DFT results

crystal, symmetry, system, functional, result, observed
Cs2RbAg2GaS4, P21/c, temperature: 300, r2SCAN+rVV10, c-axis lattice thermal conductivity at 300 K from the Boltzmann transport equation with r2SCAN 0.24 W m⁻¹ K⁻¹, -
ZrSiO4, I41/amd, temperature: 300, r2SCAN meta-GGA, c-axis lattice thermal conductivity at 300 K from the Boltzmann transport equation with r2SCAN 24.18 W m⁻¹ K⁻¹, "thermal conductivity = 4.8 W/(m K) (zircon, along c, 298 K)"
trirutile magnesium bismuthate, -, "temperature: 300, grain: 50", r2SCAN meta-GGA, c-axis lattice thermal conductivity at 300 K from the Boltzmann transport equation with r2SCAN 13.62 W m⁻¹ K⁻¹; proportion of κ_lat remaining with grain-boundary scattering in 50 nm grains at 300 K (r²SCAN meta-GGA) 43 %, -
MgAlIrS4, Imma, temperature: 300, r2SCAN meta-GGA, c-axis lattice thermal conductivity at 300 K from the Boltzmann transport equation with r2SCAN 16.20 W m⁻¹ K⁻¹, -
ordered Cd0.5Zn0.5Te0.5S0.5, "R3m, rhombohedral", temperature: 300, r2SCAN meta-GGA, c-axis lattice thermal conductivity at 300 K from the Boltzmann transport equation with r2SCAN 8.31 W m⁻¹ K⁻¹, -
Sn2GeO6, "P42/mnm, tetragonal", temperature: 300, r2SCAN meta-GGA, c-axis lattice thermal conductivity at 300 K from the Boltzmann transport equation with r2SCAN 31.86 W m⁻¹ K⁻¹, -
actinium sulfide, "R-3c, rhombohedral", temperature: 300, r2SCAN meta-GGA, c-axis lattice thermal conductivity at 300 K from the Boltzmann transport equation with r2SCAN 3.13 W m⁻¹ K⁻¹, -
LaAc2BiThO4Te, "P4/nmm, tetragonal", temperature: 300, r2SCAN meta-GGA, c-axis lattice thermal conductivity at 300 K from the Boltzmann transport equation with r2SCAN 1.60 W m⁻¹ K⁻¹, -